{"formula": "Sn-doped BaTiO3 perovskite (5 Sn replacing Ti per 8 f.u.)", "case": "1 SQS cell, stress = 0", "xc": "LDA", "remark": "not checked against measurements", "energy measured from the phase-separated perovskites 0.375 BaTiO3 + 0.625 BaSnO3 [meV per formula unit]": -1.1}